First-principles data

crystal  symmetry  system  theory  remark  top zone-centre optical mode [cm⁻¹]
Ga2AlSb2As  Imm2, orthorhombic  -  SevenNet-0 (machine-learned potential)  without LO-TO splitting  295
Cs2WO2S2  C2/c, monoclinic  biaxially strained by -2.25% in the (001) plane  DFT (PBEsol)  without LO-TO splitting  889